When S substituting for Sc at the coincidence interface of Al3Sc(111) with Si-terminated 3C-SiC(111) (one impurity atom per 1.16 nm², near-coincidence match of 4:13 surface cells, in-plane rotation 13.9°, misfit accommodated by straining SiC 4.1% and 4.1%) is calculated with RPBE (remark: the same calculation in r2SCAN missed its lab check; an idealized interface, with no sites tried inside the SiC; the conductor would break within itself first; includes a transfer of charge that parted faces wouldn't have), the effect of solute on work of separation, per solute atom, Rice-Wang (positive = cohesion-enhancing, negative = embrittling), SiC-side fracture surface carrying the solute is -0.18 eV.

When the Ruddlesden-Popper phase Sr3Sn2O7 (Cmc21, zero stress, ideal RP cell axes, a ≤ b) is calculated with PBEsol on r²SCAN+rVV10 geometries (remark: not checked against measurements), the avg. O Born effective charge (BEC, aa component) is -2.27 e, the average Born effective charge of O along the b axis is -2.27 e and the mean Z*_cc(O) is -2.22 e.